Ti$_4$CoGe$_3$(101) slab [I4/mcm, tetragonal], 4.4 Å slab / HISS / WF: 4.23 eV
BSi$_2$P(110) slab [I$\bar{4}$2d, tetragonal], 15.8 Å slab / DFT (PBEsol) / WF: 4.80 eV
Sc$_2$CuGe$_2$(010) slab [C2/m, monoclinic], 6.0 Å slab / HSE06 hybrid DFT / WF: 3.89 eV
ZnBi$_2$F$_{12}$, neutral $\mathrm{V_{F}}$ defect (site 1 of 6) in a sheet, 30 atoms/cell / BEEF-vdW (remark: doubtful) / WF: 8.65 eV
PdCo$_2$Ge$_2$(100) slab [P4/mbm, tetragonal], 13.6 Å slab / DFT-LDA / WF: 4.86 eV
HfB2, (10-11) film, about 15 Å thick, with V for the outermost Hf / HSE06 hybrid DFT / WF: 4.76 eV
Ta$_5$Nb$_2$(001) slab [I4/mmm, tetragonal], 11.5 Å slab / DFT (PBEsol) / WF: 3.74 eV
YScGa, film, in (100) orientation,, ~8 Å thick, indexed on the ordered crystal's axes, outermost Ga replaced by Cd / DFT-LDA / WF: 3.80 eV
Y3PdIn2Al3 [P-62m], (10-10) surface, 12.3 Å film / DFT-LDA / WF: 3.25 eV
ZnIn2S4 [R3m], sheet, 2 layers / r2SCAN+D3(BJ) (remark: doubtful) / WF: 3.53 eV
CuZnTe2 [P3m1], (11-20) surface, 6.2 Å film / HSE06 hybrid DFT / WF: 5.70 eV
Ta$_2$RuN$_3$(10$\bar{1}$0) slab [P$\bar{6}$2m, hexagonal], 8.9 Å slab / mBEEF / WF: 4.74 eV
Sr$_5$Ca$_2$(010) slab [C2/m, monoclinic], 8.7 Å slab / r2SCAN+D4 / WF: 2.58 eV
TiTaSb(100) slab [I4/mmm, tetragonal], 4.0 Å slab / r2SCAN meta-GGA / WF: 4.22 eV
Ti$_5$FeN$_6$(010) slab [C2/m, monoclinic], 13.4 Å slab / HSE06 hybrid DFT (remark: not the ground state) / WF: 3.25 eV
YPd$_2$Si(11$\bar{2}$0) slab [P6$_3$/mmc, hexagonal], 10.6 Å slab / HSE06 hybrid DFT / WF: 3.98 eV
Ir$_2$CoZn, film, in (100) orientation,, thickness ≈ 9 Å, Mn substituted for the outermost Co / r2SCAN meta-GGA (remark: doubtful) / WF: 4.76 eV
CoPd$_2$Ni(11$\bar{2}$0) slab [R3m, rhombohedral], 4.0 Å slab / DFT (PBEsol) / WF: 4.75 eV
Zr$_3$Nb$_2$N$_5$(100) slab [C2/m, monoclinic], 13.8 Å slab / BEEF-vdW / WF: 4.72 eV
ScCoGe [P-62m], (10-10) surface, 22.0 Å film / DFT (PBEsol) / WF: 3.66 eV
V3C [Pmmn], (100) surface, 10.4 Å film / HSE06 hybrid DFT / WF: 4.68 eV
HfTi$_2$C$_2$(11$\bar{2}$0) slab [R$\bar{3}$m, rhombohedral], 4.7 Å slab / r2SCAN+SOC / WF: 3.32 eV
HfCoSi [P4/nmm], (100) surface, 5.5 Å film / HSE06 hybrid DFT / WF: 4.05 eV
Fe$_2$Al(101) slab [I4/mmm, tetragonal], 13.6 Å slab / HSE06 hybrid DFT / WF: 3.71 eV
CuIn2Sn2 [C2/c], (010) surface, 11.5 Å film / HSE06 hybrid DFT / WF: 3.97 eV
rhombohedral trinickel diselenide(0001) slab [R32, rhombohedral], 19.0 Å slab / v2-sregTM / WF: 5.26 eV
Zr4FeAg, (110) film, about 9 Å thick / DFT (PBEsol) / WF: 3.27 eV
MgCoO$_3$(0001) slab [R$\bar{3}$, rhombohedral], 9.0 Å slab / WC / WF: 6.80 eV
Sc$_3$ZnAl$_2$(101) slab [P4/mmm, tetragonal], 12.5 Å slab / N12 / WF: 3.40 eV
LaZnAl(110) slab [Pnma, orthorhombic], 7.9 Å slab / DFT (PBEsol) / WF: 3.15 eV
Pt3Si [Pnma], (001) surface, 5.5 Å film / DFT (PBEsol) / WF: 5.26 eV
MnPdP [P4/nmm], (100) surface, 3.6 Å film / HSE12s (remark: doubtful) / WF: 4.09 eV